Simulation summary

formula; case; functional; remark; result
clean a-HfO₂ surface; "reaction [C4H9S]* + Hf(NMe2)4 → NMe2* + [C4H9S]Hf(NMe2)3 (Hf(NMe2)4 = tetrakis(dimethylamido)hafnium) at a full inhibitor layer of butanethiol (bound by BuSH → C4H9S* + H*; 0.8 per nm²), 1.19 nm² cell, gas at 10 Pa"; transition-state theory on optB88-vdW//r²SCAN+rVV10; "not checked against measurements; in the adsorbed product the ligand only bridges to the surface; no saddle was found; one patch of a glass that a learned potential made; the products lie above the transition state; with estimated vibrations"; "log10 of the site-normalized net reaction rate in s⁻¹ at 150 °C, with competing channels neglected -16.5; log10 of the site-normalized net reaction rate in s⁻¹ at 250 °C, with competing channels neglected -9.1; log10 of the site-normalized net reaction rate in s⁻¹ at 350 °C, with competing channels neglected -4.1"
amorphous MoO3 with 4.1 OH per nm² (a model of molybdenum's native oxide), carrying the product of O-H* + Mo(NMe2)4 → O-Mo(NMe2)3* + HNMe2; reaction Mo(NMe2)3* + H2 → MoH(NMe2)2* + HNMe2, 1.46 nm² cell; r²SCAN+rVV10; "not checked against measurements; a structure isn't fully relaxed; its electronic state is in doubt; one patch of a glass that a learned potential made; the precursor's own reaction is doubtful"; "overall reaction energy, separated reactants to separated products 0.75 eV; energy required to desorb the gaseous product 0.80 eV"
0.50 ML O/W(110) in the (2×1) phase (3-fold hollow sites); "reaction MoO2Cl2 → MoO2Cl* + Cl* at a full inhibitor layer of (dimethylamino)trimethylsilane (bound by SiMe3(NMe2) → SiC3H9* + C2H6N*; 1.2 per nm²), less one molecule per cell,, 1.70 nm² cell"; optB88-vdW//r²SCAN+rVV10; "not checked against measurements; from a constrained structure, not a true saddle"; "apparent activation energy relative to the separated reactants -2.05 eV; ΔE_TS, inhibited minus uninhibited surface, each at its best site -0.26 eV"
bare Pt(111) surface; "H2 adsorbed on a full inhibitor layer of 3-hexyne (bound by hexyne → C6H9* + ½ H2; 3.0 per nm²), 1.67 nm² cell"; r²SCAN+rVV10; -; "minimum adsorbate–surface H–H distance 2.50 angstrom; net molecular charge in the adsorbed state (Bader partitioning) 0.00 e"
TiN(111), with a full layer of O in the places of the next N, and H on one O in three, carrying the product of O-H* + Ru(EtCp)2 → O-Ru(EtCp)* + EtCpH; reaction Ru(EtCp)* + H2 → RuH(EtCp)* + H* (with that H on an atom that held the fragment), 0.93 nm² cell, gas at 10 Pa; transition-state theory on r²SCAN+rVV10; "not checked against measurements; the precursor's own reaction is doubtful; the product can fall back, so it assumes a further step that takes 1 s; the reference surface relaxed to a lower form"; "log10 of the site-normalized net reaction rate in s⁻¹ at 150 °C, with competing channels neglected -15.6; log10 of the site-normalized net reaction rate in s⁻¹ at 250 °C, with competing channels neglected -14.7; log10 of the site-normalized net reaction rate in s⁻¹ at 350 °C, with competing channels neglected -14.1; log10 of the site-normalized net reaction rate in s⁻¹ at 450 °C, with competing channels neglected -13.6"
distorted cubic TaN(100), bare; tris(acetylacetonato)ruthenium adsorbed, 1.54 nm² cell; rev-vdW-DF2//r²SCAN+rVV10; "not checked against measurements; a structure isn't fully relaxed; crowded by its periodic images; its electronic state is in doubt; the adsorbed molecule has a nearly broken bond; the ideal slab's distortion is peculiar to this cell"; E_ads of the molecule (negative = bound) -6.11 eV
0.50 ML O/Mo(110) in the (2×1) phase (3-fold hollow sites); (cyclopentadienyl)tris(dimethylamido)hafnium adsorbed, 1.12 nm² cell; r²SCAN+rVV10; crowded by its periodic images; "shortest adsorbate–surface Hf–O distance (Hf of the adsorbate, O of the surface) 2.19 angstrom; shortest adsorbate–surface N–Mo distance (N of the adsorbate, Mo of the surface) 2.33 angstrom; shortest adsorbate–surface Hf–Mo distance (Hf of the adsorbate, Mo of the surface) 3.33 angstrom; largest relative Hf–N bond length change (elongation) in the adsorbed molecule 12 %; net molecular charge in the adsorbed state (Bader partitioning) 0.27 e"
OH-terminated amorphous Al₂O₃ (7.2 OH nm⁻²); "MoO2Cl2 adsorbed on a full inhibitor layer of (dimethylamino)dimethyl(3,3,3-trifluoropropyl)silane (bound by SiMe2(C2H4CF3)(NMe2) + H* → SiC5H10F3* + C2H7N; 1.8 per nm²), less one molecule per cell,, 1.11 nm² cell, gas at 10 Pa"; transition-state theory on HSE06-D3(BJ)//r²SCAN+rVV10; "not checked against measurements; one patch of a glass that a learned potential made; the slab has a lower form; with estimated vibrations"; log10 of the equilibrium site occupancy (fraction of sites) by the intact molecule at 400 °C, neglecting reactions -1.6
NH₂/NH-terminated amorphous Si₃N₄ (4.3 NH₂/nm², 4.3 NH/nm²); "reaction [C2H5S2]* + Ru(tmm)(CO)3 → [C2H5S2]Ru(tmm)(CO)2* + CO (Ru(tmm)(CO)3 = tricarbonyl(trimethylenemethane)ruthenium) at a full inhibitor layer of 1,2-ethanedithiol (bound by ethanedithiol + NH2* → C2H5S2* + NH3; 3.4 per nm²), less one molecule per cell,, 1.16 nm² cell, gas at 10 Pa"; transition-state theory on ωB97M-V//r²SCAN+rVV10; "not checked against measurements; an unconfirmed saddle; its edge-sharing tetrahedra may be unusually reactive; one patch of a glass that a learned potential made; the reference layer relaxed to a lower form; the slab has a lower form; with estimated vibrations"; "log10(k_−1/s⁻¹) for the reverse step at 250 °C 3.0; log10 of the reactive uptake coefficient at 250 °C -15.1"
bare Co(0001) surface; "MoO2Cl2 adsorbed on a full inhibitor layer of butylphosphonic acid (bound by BuPO3H2 → PC4H10O3* + ½ H2; 5.4 per nm²), less one molecule per cell,, 1.47 nm² cell"; transition-state theory on r²SCAN+rVV10; "not checked against measurements; it binds more strongly between the inhibitors; rates may be too high at low temperature; with estimated vibrations"; "activation energy for molecular desorption from the Arrhenius equation at 400 °C 0.50 eV; log10(A_des / s⁻¹) for molecular desorption at 400 °C 16.4; 250 °C rate constant for desorption as the intact molecule, as log10(k/s⁻¹) 11.6; 400 °C rate constant for desorption as the intact molecule, as log10(k/s⁻¹) 12.7"
OH-terminated amorphous SiO₂ (4.1 OH nm⁻²); "H2O adsorbed on a full inhibitor layer of trimethoxy(phenyl)silane (bound by SiPh(OMe)3 + H* → SiC8H11O2* + CH4O; 2.1 per nm²), 1.45 nm² cell"; r²SCAN+rVV10; "this method missed its lab check on layers' densities and losses; one patch of a glass that a learned potential made; the slab has a lower form"; E_ads of the molecule (negative = bound) -0.75 eV
bare Ru(0001) surface; "HfCl4 adsorbed on a full inhibitor layer of acetone (bound by acetone → C3H5O* + ½ H2; 4.4 per nm²), 1.57 nm² cell"; transition-state theory on r²SCAN+rVV10; "not checked against measurements; it binds more strongly between the inhibitors; rates may be too high at low temperature; the inhibitors move aside, over an unknown barrier; with estimated vibrations"; "activation energy for molecular desorption from the Arrhenius equation at 250 °C 0.64 eV; log10(A_des / s⁻¹) for molecular desorption at 250 °C 17.6; 150 °C rate constant for desorption as the intact molecule, as log10(k/s⁻¹) 10.0; 250 °C rate constant for desorption as the intact molecule, as log10(k/s⁻¹) 11.4; 350 °C rate constant for desorption as the intact molecule, as log10(k/s⁻¹) 12.4"
bare Cu(111); "reaction C8H18O3P* + H2 → OctPO3H2 + H* at a full inhibitor layer of octylphosphonic acid (bound by OctPO3H2 → PC8H18O3* + ½ H2; 5.4 per nm²), 1.48 nm² cell"; r²SCAN+rVV10; "this method missed its lab check on layers' densities and losses; a higher saddle may lie on the way"; "apparent activation energy relative to the separated reactants 0.91 eV; largest barrier from a minimum on the path itself 0.67 eV"
hydroxylated wurtzite ZnO(0001), with 5.6 bridging OH per nm²; "tetrakis(dimethylamido)hafnium adsorbed on a full inhibitor layer of (dimethylamino)trimethylsilane (bound by SiMe3(NMe2) + H* → SiC3H9* + C2H7N; 2.8 per nm²), 1.44 nm² cell"; rev-vdW-DF2//r²SCAN+rVV10; "not checked against measurements; the polar slab has an unscreened field"; E_ads of the molecule (negative = bound) -0.50 eV
bare Ru(0001) compared with bare amorphous HfO₂; initial uptake of bis(ethylcyclopentadienyl)ruthenium with no inhibitor, precursor at 10 Pa; transition-state theory on optB88-vdW//r²SCAN+rVV10 (no better than guessing on published processes); "r2SCAN+rVV10 missed its lab check on sticking probabilities; first steps on ideal surfaces, not a film's selectivity; one patch of a glass that a learned potential made; the limits are for a further step that takes 1 s or no time; this approach missed its lab check on selectivity; uptake on Ru(0001) may be too high; uptake on bare HfO2 may be too low"; "log10(r_Ru(0001) / r_bare HfO₂), lower limit, at 150 °C 0.0; log10(r_Ru(0001) / r_bare HfO₂), lower limit, at 250 °C 0.0; upper limit of log₁₀ of R(Ru(0001))/R(unterminated HfO₂) at T = 150 °C 15.2; upper limit of log₁₀ of R(Ru(0001))/R(unterminated HfO₂) at T = 250 °C 13.2"
clean WC(0001) (W-terminated); "reaction HfCp(NMe2)3 → C11H22HfN3* + H* (by C-H scission; HfCp(NMe2)3 = (cyclopentadienyl)tris(dimethylamido)hafnium), 0.88 nm² cell"; rev-vdW-DF2//r²SCAN+rVV10; "r2SCAN+rVV10 missed its lab check on barriers; crowded by its periodic images"; "activation energy from the adsorbed state 0.51 eV; apparent activation energy relative to the separated reactants -2.65 eV"
clean TiC(100); "reaction Ru(EtCp)2 → C14H17Ru* + H* (by C-H scission; Ru(EtCp)2 = bis(ethylcyclopentadienyl)ruthenium) at a full inhibitor layer of butanethiol (bound by BuSH → C4H9S* + H*; 2.5 per nm²), less one molecule per cell,, 1.21 nm² cell"; r²SCAN+rVV10; an unconfirmed saddle; "reacting C–H bond distance at the saddle point 1.37 angstrom; reacting H–Ti bond distance at the saddle point 2.06 angstrom; reacting C-C distance at the TS 1.51 angstrom"
rutile SnO₂(110) with 4.7 nm⁻² terminal OH and 4.7 nm⁻² bridging OH; reaction O-H* + MoF6 → O-MoF5* + HF, 1.29 nm² cell; HSE06-D3(BJ)//r²SCAN+rVV10; "r2SCAN+rVV10 missed its lab check on barriers; a lower path may exist; a proton moves first, over the path's highest saddle; other bonds change too; sensitive to the slab's thickness"; transition-state energy (relative to the separated reactants, after a proton's move) -1.08 eV
bare Rh(111) surface; "reaction SiMe3(NMe2) → C5H14NSi* + H* (by C-H scission; SiMe3(NMe2) = (dimethylamino)trimethylsilane), 0.99 nm² cell, gas at 10 Pa"; transition-state theory on r²SCAN+rVV10; "this method missed its lab check on sticking probabilities; r2SCAN+rVV10's magnetism here may be an artefact; with estimated vibrations"; "Arrhenius parameter E_a for the rate constant from the adsorbed state at 250 °C 0.26 eV; log10 of the prefactor of the reaction from the adsorbed state in s⁻¹ at 250 °C 12.4; log10 of the surface reaction rate constant relative to the adsorbed state, k in s⁻¹, T = 250 °C 9.9; log10(k_−1/s⁻¹) for the reverse step at 250 °C 4.4; log10 of the reactive uptake coefficient at 250 °C 0.0"
Ge(100) (2×1) reconstructed surface with every dimer atom capped by one H; reaction Ge-H* + Hf(NMe2)4 → Ge-Hf(NMe2)3* + HNMe2 (Hf(NMe2)4 = tetrakis(dimethylamido)hafnium), 1.28 nm² cell, gas at 10 Pa; transition-state theory on optB88-vdW//r²SCAN+rVV10; r2SCAN+rVV10 missed its lab check on sticking probabilities; "Arrhenius parameter E_a for the rate constant from the adsorbed state at 250 °C 0.25 eV; log10 of the surface reaction rate constant relative to the adsorbed state, k in s⁻¹, T = 250 °C 10.2; log10(k_−1/s⁻¹) for the reverse step at 250 °C 11.3; log10 of the reactive uptake coefficient at 250 °C -1.6"
amorphous WO₃, OH coverage 4.1 nm⁻² (native WOx model); "reaction O-H* + Ru(EtCp)2 → O-Ru(EtCp)* + EtCpH (Ru(EtCp)2 = bis(ethylcyclopentadienyl)ruthenium) at a full inhibitor layer of 3-hexyne (bound by hexyne + H* → C6H11*; 2.7 per nm²), less one molecule per cell,, 1.46 nm² cell"; HSE06-D3(BJ)//r²SCAN+rVV10; "not checked against measurements; one patch of a glass that a learned potential made"; reaction energy to the adsorbed products, relative to the separated reactants 1.13 eV
Cu2O(100) with 5.6 bridging OH per nm² (a model of copper's native oxide), carrying the product of O-H* + Mo(NtBu)2(NMe2)2 → O-Mo(NtBu)2(NMe2)* + HNMe2; H2 adsorbed, 1.43 nm² cell, gas at 10 Pa; transition-state theory on HSE06-D3(BJ)//r²SCAN+rVV10; not checked against measurements; log10 of the equilibrium site occupancy (fraction of sites) by the intact molecule at 250 °C, neglecting reactions -7.7
model Ru native oxide: disordered RuO₂ overlayer on Ru(0001), 3.8 OH per nm²; "reaction Ru(chd)(CO)3 → RuC9H8O3* (in which its C bonds to the surface's O; Ru(chd)(CO)3 = tricarbonyl(1,3-cyclohexadiene)ruthenium), 1.57 nm² cell"; rev-vdW-DF2//r²SCAN+rVV10; "r2SCAN+rVV10 missed its lab check on barriers; its electronic state is in doubt; one patch of a glass that a learned potential made"; apparent activation energy relative to the separated reactants -0.48 eV
fully H-covered 4H-SiC(0001) with one adatom on each top Si site; reaction Ru(dmbd)(CO)3 → Ru(dmbd)(CO)2* + CO (Ru(dmbd)(CO)3 = tricarbonyl(2,3-dimethylbutadiene)ruthenium), 0.98 nm² cell; rev-vdW-DF2//r²SCAN+rVV10; "not checked against measurements; on the hexagonally stacked one of this polytype's two terraces"; "reaction energy to the adsorbed products, relative to the separated reactants 1.11 eV; overall reaction energy, separated reactants to separated products 1.22 eV; energy required to desorb the gaseous product 0.11 eV"